PW6B95-D3(BJ)//ωB97X-D3(BJ) gives the reactant complex of the gas-phase oxidative addition RhCl(PF3) + SiHCl3 → RhH(SiCl3)Cl(PF3) (triplet) (remark: not checked against measurements) an enthalpy at 298 K relative to the separated reactants of -48.1 kJ/mol.

ωB97M-V//ωB97X-D3(BJ) gives an intermediate of the gas-phase ligand exchange AlF3 + Al(N(CH3)2)3 → Al(N(CH3)2)F2 + Al(N(CH3)2)2F (singlet, with both the old and the new bonds) (remark: not checked against measurements) an enthalpy at 298 K relative to the separated reactants of -239.3 kJ/mol.

ωB97M-V//ωB97X-D3(BJ) gives the reactant complex of the gas-phase ligand exchange MoCp2Cl2 + Al(CH3)3 → Mo(CH3)Cp2Cl + Al(CH3)2Cl (singlet) (remark: not checked against measurements; spin-contaminated) an enthalpy at 298 K relative to the separated reactants of -89.7 kJ/mol.

PW6B95-D3(BJ)//ωB97X-D3(BJ) gives the reactant complex of the gas-phase oxidative addition Ru(CH3)Cp(CO) + CH3CH2I → Ru(C2H5)(CH3)CpI(CO) (singlet) (remark: not checked against measurements) an enthalpy at 298 K relative to the separated reactants of -88.7 kJ/mol.

PBE0-D3(BJ)//ωB97X-D3(BJ) gives the initial complex formed between Sc(CH3O)2Br and CH3OH in the gas phase before protolytic cleavage to Sc(CH3O)3 and HBr (singlet) (remark: not checked against measurements) an enthalpy at 298 K relative to the separated reactants of -106.2 kJ/mol.

PW6B95-D3(BJ)//ωB97X-D3(BJ) (ωB97X-V for some structures) gives an intermediate of the gas-phase ligand exchange Mo(N(CH3)2)4 + AlH3 → MoH(N(CH3)2)3 + AlH2(N(CH3)2) (singlet, with both the old and the new bonds) (remark: not checked against measurements) an enthalpy at 298 K relative to the separated reactants of -172.3 kJ/mol.

ωB97M-V//ωB97X-D3(BJ) gives the product complex of the gas-phase ligand exchange Rh(Me-amd)(CO)2 + SiH2Cl2 → RhCl(CO)2 + SiH2ClN(C(CH3)(NCH3))(CH3) (singlet; Me-amd: N,N'-dimethylacetamidinate) (remark: not checked against measurements) an enthalpy at 298 K relative to the separated reactants of -83.0 kJ/mol.

r2SCAN-D4//ωB97X-D3(BJ) predicts that a reaction intermediate of Ir(CH3)3F3 + Al(CH3)3 → Ir(CH3)4F2 + Al(CH3)2F (ligand exchange, gas phase) (doublet, whose only reacting bonds are the old Al-C and the new Al-F, off the path) (remark: not checked against measurements; strong spin-orbit coupling is left out) has an enthalpy at 298 K relative to the separated reactants of -180.7 kJ/mol.